Simulation summary

We ran DD-r²SCAN on a Ca-on-Ga substitution in monoclinic gallium sesquioxide (6-coordinate Ga site, mean Ga–O bond length 2.00 Å, spin-only moments 2 μB (charge +1) and 1 μB (charge 0), charge 0 in a higher-lying local minimum) and found that its transition level above valence band (+1/0) is 1.24 eV and its transition level below conduction band (+1/0) is 4.31 eV.
When C2H5 adsorbed on Ru(0001) precovered with 9.8 O per nm² (1.02 nm² cell) is calculated with RPBE//rev-vdW-DF2 (remark: the same calculation in rev-vdW-DF2 missed its lab check on clean surfaces; the layer rearranges into a higher form than its reference, and a lower one may exist), the formation energy (against CH4(g) and H2(g)) is 2.27 eV and the change in adsorption energy from the clean surface (positive if weaker) is 0.63 eV.
We ran B3LYP-D4/C-PCM on the first intermediate in the aqueous oxidation of the Ge-Ge bond of Ge(OH)2-Ge on an edge of a ten-atom cage cut from germanium and capped with H, as on a (100) face (a cluster model of germanium) by peracetic acid (3 further explicit waters, etchant at 1 mol/L, multistep oxidation; at this point: adduct) and found that its Ge-Ge distance (bond to the leaving group) is 2.463 Å.
When the etch step *YF3 + *O + HF(g) + HF(g) → *YF3-F + *O-H + HF(g) (HF splitting its H-F bond over YF3 and O, with a second HF as the proton's relay) on fluorinated C-type Y₂O₃(111), 9.3 F per nm² (cell area 1.94 nm²) is calculated with r²SCAN+rVV10 (remark: the surface has many forms, and lower ones may exist), the length of the new Y-F bond in the product is 2.35 Å and the length of the new O-H bond in the product is 1.06 Å.
We ran G0W0@ωB97X-D3(BJ)//ωB97X-D3(BJ) on gaseous GeCl3(Me-amd) (name: trichloro(N,N'-dimethylacetamidinato)germane) and found that its binding energy of occupied level 1 (counted from the highest, with levels of like energy grouped) is 9.1 eV, its binding energy of occupied level 2 (counted from the highest, with levels of like energy grouped) is 10.7 eV, its binding energy of occupied level 3 (counted from the highest, with levels of like energy grouped) is 10.7 eV, its binding energy of occupied level 4 (counted from the highest, with levels of like energy grouped) is 10.9 eV, its binding energy of occupied level 5 (counted from the highest, with levels of like energy grouped) is 11.3 eV and its binding energy of occupied level 6 (counted from the highest, with levels of like energy grouped) is 11.3 eV.
When the gas-phase abstraction Rh(MeCp)(chd) + Br → Rh(cyclo[CH2CHCHCHCHCH])(MeCp) + HBr (chd: 1,3-cyclohexadiene) is calculated with PBE0-D3(BJ)//ωB97X-D3(BJ) (remark: the same calculation in ωB97M-V missed its lab check on transition metals' reaction enthalpies), the reaction enthalpy at 298 K is -22.0 kJ/mol.
We ran rev-vdW-DF2 on r²SCAN+rVV10 geometries on Cd/GaSe monolayer with one upper-face Se monovacancy (one Cd atom, no substrate) (remark: not checked against measurements) and found that its barrier to pass through the sheet from where it lands (from above) is 1.54 eV and its barrier to pass through the sheet from where it lands (from below) is 1.42 eV.
We ran PW6B95-D3(BJ)//ωB97X-D3(BJ) on the gas-phase Ir(CH₃)F₅···Al(CH₃)₃ adduct formed prior to ligand exchange to Ir(CH₃)₂F₄ and Al(CH₃)₂F (on the quartet potential energy surface) (remark: not checked against measurements; strong spin-orbit coupling is left out) and found that its enthalpy at 298 K relative to the separated reactants is -269.9 kJ/mol.
We ran r²SCAN molecular dynamics on the recoil ejection of Br from the surface of initially bare Si(100), with buckled dimers (p(2×2)), then modified (added HBr: 6.8 per nm²) (kick along the outward normal to the Br atom, which has 1 Br-Si bond to the surface and is outermost, 1.18 nm² cell at 0 K) (remark: not checked against measurements) and found that its outward kinetic energy left to the Br2(SiH) once it has escaped (estimated after a recoil of 4.226 eV) is 0.09 eV, its outward kinetic energy left to the Br2(SiH) once it has escaped (estimated after a recoil of 4.458 eV) is 0.10 eV, its outward kinetic energy left to the Br2(SiH) once it has escaped (estimated after a recoil of 5.056 eV) is 0.57 eV and its outward kinetic energy left to the Br2(SiH) once it has escaped (estimated after a recoil of 5.694 eV) is 0.97 eV.
When polar o-ZrO₂ with 12.5% of the cations replaced by Sc and 3.12% of the O sites left vacant as compensation ((001)-oriented film at +2% epitaxial strain, biaxial, one Zr₂₈Sc₄O₆₂ special quasirandom structure, uniform switching through the t-phase) is calculated with r²SCAN+rVV10 (remark: this method missed its lab check; the polar phase is strongly distorted; probably an upper bound; the tetragonal structure is distorted; real films switch at far lower fields), the intrinsic coercive field from the path's steepest slope (forward) is 5.7 MV/cm and the intrinsic coercive field from the path's steepest slope (backward) is 4.2 MV/cm.
When MgZnO2 (Pmc21) with W on 12.5% of the Zn sites (2.6×10²¹ cm⁻³) (ordered alloy, periodic array of neutral dopants, at the undoped r2SCAN lattice, site symmetry m, no spin-orbit coupling) is calculated with r²SCAN (remark: not checked against measurements; the host is distorted throughout the cell; another form is close in energy, and other methods may prefer it), the magnetic moment per dopant is 2 μB, the magnetic moment on W is 1.45 μB and the magnetic moment on W's neighbors is 0.13 μB.
When an Ir-on-Ti substitution in tetragonal strontium titanium trioxide (I4/mcm, #140) (charge +1, spin 1, about C1 symmetry, nucleus: O with 1 Ti at 1.94 Å, 1 Ir at 1.98 Å and 2 Sr at 2.68 to 2.69 Å, 1.98 Å from the atom with the most spin) is calculated with HSE06 (remark: some of the distortion may be the host's own), the principal ¹⁷O hyperfine value (smallest in size) is 2.70 MHz, the principal ¹⁷O hyperfine value (middle in size) is 3.53 MHz, the principal ¹⁷O hyperfine value (largest in size) is -8.91 MHz and the core-polarization part of the isotropic ¹⁷O hyperfine coupling is 2.60 MHz.
When a defect pair of an Y-on-Hf substitution and a missing O atom in hafnon (hafnium(IV) silicate) (most stable configuration of each charge state) is calculated with r²SCAN (remark: not checked against measurements), the relaxation volume (charge +1, Fermi level at the valence band top) is 7.9 Å³, the relaxation volume (charge +1, Fermi level at the conduction band bottom) is 11.9 Å³, the slope of the formation energy with tensile biaxial strain in the (001) plane (charge +1, Fermi level at the valence band top) is -128 meV/%, the slope of the formation energy with tensile strain under uniaxial stress along [100] (charge +1, Fermi level at the valence band top, minimum over orientations) is -110 meV/% and the slope of the formation energy with tensile strain under uniaxial stress along [100] (charge +1, Fermi level at the valence band top, maximum over orientations) is -12 meV/%.
We ran RPBE on rescaled r²SCAN geometries on a free-standing 3.02 nm thick (0001) film of MoP (P-6m2) (19 atomic layers, both faces Mo-terminated, with 5.5 F atoms/nm² adsorbed in an ordered layer on the top face, 300 K, current along [1-100]) (remark: not checked against measurements) and found that its ballistic conductance per width is 22.5 G₀/nm, its ballistic conductance per cross-sectional area is 0.573 ×10¹⁵ S/m², its ratio to the bulk's ballistic conductance per area is 0.960, its ratio to the bulk's conductivity (at the same constant relaxation time) is 0.614 and its ratio to the clean film's ballistic conductance (along the same crystal direction) is 0.952.
When the reaction Ni(CH2CHCH2)(Cp)* → Ni(cyclo[CCHCHCHCH])(CH2CHCH2)* + H* on Ni/Si-terminated NiSi(010) (axes b < a < c) is calculated with rev-vdW-DF2 (remark: the barrier may be far too high, as the path may not begin at the reactant's lowest pose), the C-H distance in the transition state (breaking bond) is 1.55 Å, the magnitude of the transition state's imaginary frequency (rigid slab) is 868 cm-1, the net Bader charge on the adsorbate in the transition state is -0.93 e and the zero-point correction to the forward barrier is -0.13 eV.
When a Ga vacancy near the interface of SiO2 on the polar faces of Al0.25Ga0.75N (5.8 Å into the Al0.25Ga0.75N from interface 1, the metal face, (0001), of Al0.25Ga0.75N against SiO2, at a site bonded to 4 N) is calculated with HISS (remark: one site in one model; not converged with the cell's size; an unsure charge correction; the same calculation in HSE06 missed its lab check), the effective correlation energy U (charge -2) is 0.47 eV.